Calculated properties

atomic F adsorbed on bare Re(0001) (coverage 0.95 per nm²) was studied in vdW-DF2, where its length of the shortest adsorbate-to-surface F-Re bond equals 2.29 Å.